| Crystal | Space group | System | Functional | Remark | Electron band mass [m₀] |
|---|---|---|---|---|---|
| PbGe2SeTe2 | I4/mmm | - | DFT (LDA) | - | 0.12 |
| sodium beryllium zinc phosphide NaBe₂Zn₂P₃ | R3̄m | R-3m order with 100% unlike pairs | DFT-r2SCAN | - | 0.43 |
| C₁₀H₆O₂ | P1̄ | - | r2SCAN+D3(BJ) | - | 2.15 |
| Cd4Se3Te | Cm | -1.2% biaxial strain in the (100) plane | vdW-DF-cx | - | 0.06 |
| ordered Cd₀.₃₇₅Hg₀.₆₂₅O | P1 | at 8 GPa | rev-vdW-DF2 | - | 2.50 |
| sodium aluminum zirconium oxide NaAlZr₂O₆ | Pmm2 | - | DFT-PBEsol | - | 0.49 |
| CsRbP₂O₅ | P1 | - | DFT-PBEsol | doubtful | 3.76 |
| niobium vanadium oxide NbVO₅ | P4/nmm | - | DFT-PBEsol | doubtful | 0.92 |
| cesium sodium zinc sulfide CsNaZnS₂ | C2/c | - | r2SCAN+D3(BJ) | - | 0.28 |
| barium strontium thallium iodide BaSrTl₂I₆ | R3 | +4.5% uniaxial strain along [0001] | mBEEF | - | 1.25 |
| TeSO₄ | C2/c | at 4 GPa | rev-vdW-DF2 | doubtful | 1.09 |
| Na₂SiMoN₄ | I4̄ | - | vdW-DF-C09 | - | 1.40 |
| strontium scandium oxide Sr₂Sc₂O₅ | P4/mmm | -3% uniaxial strain along [100] | DFT-PBEsol | - | 0.73 |
| rubidium lithium tungsten oxide RbLiWO₄ | P6₃ | - | TM | - | 0.62 |
| LaCdPS | R3̄m | +1.8% shear strain between [0001] and [1-100] | SOGGA | - | 0.19 |
| HfSnO4 | Pm | - | DFT-r2SCAN | doubtful: the cells may differ in a second way, such as a distortion that only some of them made, so their differences needn't come from the stated change | 0.33 |
| rubidium silver phosphide Rb₂AgP | Cmcm | - | DFT-r2SCAN | - | 0.43 |
| SrMgS2O8 | R-3 | - | DFT-HSE06 | - | 0.48 |
| KSnAs | P63mc | on the lattice of KSnSb | rSCAN | - | 0.25 |
| anti-La2O3-type Mg₃N₂ | - | -1.5% biaxial strain in the (11-20) plane | optB88-vdW | - | 0.18 |
| CTe₂ | P4₂/mnm | - | rVV10 | - | 0.57 |
| C4H4N8O2 | P21/c | - | DFT-r2SCAN | - | 5.29 |
| C₁₆H₁₁BrO | P2₁/c | at 3 GPa | r2SCAN+D3(BJ) | doubtful: the cell isn't fully relaxed | 4.20 |
| C₆H₁₀F₆N₂Si | P2/c | at 4 GPa | r2SCAN+D3(BJ) | - | 1.74 |
| Pb₃CdSeTe₃ | Cm | +3% biaxial strain in the (001) plane, other dimensions held | DFT-r2SCAN | - | 0.22 |
| rubidium magnesium copper telluride RbMgCuTe₂ | I4̄m2 | +1% uniaxial strain along [110] | DFT-r2SCAN | - | 0.20 |
| CO₂ phase I | - | at 1.5 GPa | rVV10 | - | 0.72 |
| CaBiSe2Br | C2/m | +0.75% biaxial strain in the (001) plane | DFT-PBEsol | - | 0.26 |
| C₁₀H₃Br₂Cl₂IN₂ | P1 | - | r2SCAN+D3(BJ) | doubtful | 5.71 |
| Y2TaNbN4O2 | Pm | - | HLE16 | - | 4.81 |
| BiSeI | P21/m | - | rev-vdW-DF2 | - | 0.21 |
| TlMgSbBr6 | P-31m | - | DFT-r2SCAN | - | 0.85 |